Crystal	Symmetry	Case	Method	Remark	Result
rhombohedral RuIrNi2Al4	R-3m	(11-20)-oriented surface, film thickness 8.3 Å	r2SCAN	-	density of states N(E) averaged over approximately EF ± 0.2 eV 0.432 states/eV per atom
cubic Y2Ni6B	Fm-3m	(111)-oriented surface, film thickness 13.4 Å	r2SCAN+rVV10	doubtful: the average over energy may be far from the value at the Fermi level itself, and can even change the other way	density of states N(E) averaged over approximately EF ± 0.2 eV 0.482 states/eV per atom
tetragonal Ca2PtAu	P4/mmm	(110)-oriented surface, film thickness 7.4 Å	r2SCAN	doubtful	density of states N(E) averaged over approximately EF ± 0.2 eV 0.315 states/eV per atom
rhombohedral RuCo2PtAl4	R-3m	(11-20)-oriented surface, film thickness 6.2 Å	r2SCAN	-	density of states N(E) averaged over approximately EF ± 0.2 eV 0.597 states/eV per atom
Pd	Fm-3m	-	OFR2	-	density of states N(E) averaged over approximately EF ± 0.2 eV 2.241 states/eV per atom; Fermi velocity averaged over the Fermi surface 2.875 10⁵ m/s
BaPtGa3	-	(100) slab, ≈11 Å thick, Ga → Al substitution at the outermost Ga sites	r2SCAN	-	density of states N(E) averaged over approximately EF ± 0.2 eV 0.589 states/eV per atom
Ca2Zn2SiGe	P-6m2	-	PBEsol	-	density of states N(E) averaged over approximately EF ± 0.2 eV 0.223 states/eV per atom; Hill shear modulus 44.32 GPa; Hill-averaged Young's modulus 105.6 GPa; elastic tensor component C11 157.7 GPa; elastic tensor component C12 34.64 GPa; elastic tensor component C13 31.70 GPa
tetragonal Mg2RhAu	P4/mmm	(110)-oriented surface, film thickness 13.7 Å	r2SCAN+D3(BJ)-ATM	-	density of states N(E) averaged over approximately EF ± 0.2 eV 0.326 states/eV per atom
Hf2Nb2CN2	Imm2	(100) surface, 8.8 Å film	r2SCAN	-	density of states N(E) averaged over approximately EF ± 0.2 eV 0.427 states/eV per atom
tetragonal Co2Ge	P4/nmm	(001)-oriented surface, film thickness 17.5 Å	rev-vdW-DF2	-	density of states N(E) averaged over approximately EF ± 0.2 eV 1.176 states/eV per atom; spin polarization ratio near the Fermi energy -66.17 %; maximum spin magnetic moment on a single atom 1.223 Bohr magnetons
rhombohedral PtNi2Si3	R3m	(11-20)-oriented surface, film thickness 3.7 Å	PBEsol	-	density of states N(E) averaged over approximately EF ± 0.2 eV 0.659 states/eV per atom
CuTiGe	I4/mmm	(100) surface, 10.8 Å film	PBEsol	-	density of states N(E) averaged over approximately EF ± 0.2 eV 0.615 states/eV per atom
orthorhombic Ti3AuAl2	Cmmm	(100)-oriented surface, film thickness 7.8 Å	r2SCAN+D3(BJ)+SOC	-	density of states N(E) averaged over approximately EF ± 0.2 eV 1.033 states/eV per atom
Te	Pm-3m	(001) surface, 9.5 Å film	MS2	doubtful	density of states N(E) averaged over approximately EF ± 0.2 eV 0.689 states/eV per atom
tetragonal MgY3Ir2	P4/mmm	-	r2SCAN	-	density of states N(E) averaged over approximately EF ± 0.2 eV 0.542 states/eV per atom
Nb2MoGe6	C222	(001) surface, 6.7 Å film	PBEsol	-	density of states N(E) averaged over approximately EF ± 0.2 eV 0.899 states/eV per atom
NaBa2RuO6	-	(110) slab, ≈12 Å thick, O → S substitution at the outermost O sites	PBEsol	-	density of states N(E) averaged over approximately EF ± 0.2 eV 0.507 states/eV per atom; spin polarization ratio near the Fermi energy 85.14 %; maximum spin magnetic moment on a single atom 1.132 Bohr magnetons
tetragonal Ni8Te	I4/mmm	-	vdW-DF2	-	density of states N(E) averaged over approximately EF ± 0.2 eV 1.478 states/eV per atom; spin polarization ratio near the Fermi energy -30.80 %; maximum spin magnetic moment on a single atom 0.230 Bohr magnetons
monoclinic ZrTi4Ir	C2/m	-	LDA	-	density of states N(E) averaged over approximately EF ± 0.2 eV 1.203 states/eV per atom
trigonal Co2NiGa3	P-3m1	(10-10)-oriented surface, film thickness 10.5 Å	r2SCAN	-	density of states N(E) averaged over approximately EF ± 0.2 eV 0.460 states/eV per atom; spin polarization ratio near the Fermi energy -1.53 %; maximum spin magnetic moment on a single atom 1.438 Bohr magnetons
hexagonal Sc2NS	P6_3/mmc	(11-20)-oriented surface, film thickness 6.6 Å	r2SCAN	-	density of states N(E) averaged over approximately EF ± 0.2 eV 0.528 states/eV per atom
tetragonal PdZn3	I4/mmm	(100)-oriented surface, film thickness 3.7 Å	r2SCAN	doubtful	density of states N(E) averaged over approximately EF ± 0.2 eV 0.368 states/eV per atom
orthorhombic BaRhIn2	Cmcm	(001)-oriented surface, film thickness 8.0 Å	PBEsol	-	density of states N(E) averaged over approximately EF ± 0.2 eV 0.614 states/eV per atom
rhombohedral SrMg2Rh	R3m	-	PBEsol	-	density of states N(E) averaged over approximately EF ± 0.2 eV 0.482 states/eV per atom; Fermi velocity averaged over the Fermi surface 5.147 10⁵ m/s; Hill shear modulus 16.77 GPa; Hill-averaged Young's modulus 44.12 GPa; elastic tensor component C11 74.76 GPa; elastic tensor component C12 42.49 GPa
trigonal Li2NbF6	P-31m	(11-20)-oriented surface, film thickness 9.9 Å	LDA	-	density of states N(E) averaged over approximately EF ± 0.2 eV 1.245 states/eV per atom
tetragonal MoCu	P4/mmm	(110)-oriented surface, film thickness 3.6 Å	PBEsol	-	density of states N(E) averaged over approximately EF ± 0.2 eV 0.658 states/eV per atom
monoclinic CsRbO2Cl	Cm	(010)-oriented surface, film thickness 4.9 Å	mBEEF	-	density of states N(E) averaged over approximately EF ± 0.2 eV 2.087 states/eV per atom
tetragonal TiPd2	I4/mmm	-	HISS	-	density of states N(E) averaged over approximately EF ± 0.2 eV 0.425 states/eV per atom; Fermi velocity averaged over the Fermi surface 4.207 10⁵ m/s
YHfNi2Al4	Amm2	(010) surface, 10.1 Å film	HISS	-	density of states N(E) averaged over approximately EF ± 0.2 eV 0.316 states/eV per atom
ScNiC2	-	(100) film, about 8 Å thick, with Fe for the outermost Ni	PBEsol	-	density of states N(E) averaged over approximately EF ± 0.2 eV 0.477 states/eV per atom; spin polarization ratio near the Fermi energy -6.81 %; maximum spin magnetic moment on a single atom 1.536 Bohr magnetons
hexagonal LaAuAs	P6_3/mmc	(11-20)-oriented surface, film thickness 6.6 Å	r2SCAN	-	density of states N(E) averaged over approximately EF ± 0.2 eV 0.542 states/eV per atom
Sc3Ru2Al	P4/mmm	(110) surface, 6.9 Å film	SOGGA	-	density of states N(E) averaged over approximately EF ± 0.2 eV 0.852 states/eV per atom